Calculated properties

Within DFT (r2SCAN), Ni₃RhSe₆ (#146) is found to have an average Ni Bader charge of 0.53 e, an average Rh Bader charge of 0.32 e and an average Se Bader charge of -0.32 e.
Y₂AuIn₈ (#123) was studied in DFT (r2SCAN), where its bulk elastic modulus equals 62 GPa.